DFT results

Y7Cu2Te2 [Imm2] by HSE06 hybrid DFT => formation energy from the elements -0.66 eV per atom
Ca6Sn2O [Fm-3m], interstitial Cu by the study of a defect (r²SCAN, against HSE06's band edges) => ΔHf of the defect at EF = E_VBM + Eg/2 in its most favorable growth limit 1.50 eV, interstitial formation energy at mid-gap (elemental reference) 1.25 eV
Hf2Bi(001) surface [C2/m] by r2SCAN meta-GGA => r²SCAN ΔE_ads(F) -2.18 eV
Zr2VAl3 [R-3m] by DFT (PBEsol) => net magnetization 0.00 μB per atom
B3 beryllium selenide by TDDFT on the F centre (PBE0, in an embedded cluster) => average TD-DFT excitation energy of the F-center absorption band 2.62 eV, photon energy hν of the lowest F-centre band component (TDDFT) 2.62 eV, splitting of the F-center band components at the TD-DFT level 0.00 eV
Y3AlSe6 [Cmc21], (110) surface by r²SCAN+rVV10 => γ_surf 0.66 J m⁻²
BiScO4 [I41md] by r2SCAN meta-GGA => volume per atom 13.0 Å^3/atom
L12 TiIr3 [Pm-3m], (111) surface, slab: large by RPBE => DFT-RPBE adsorption energy E_ads of H -0.625 eV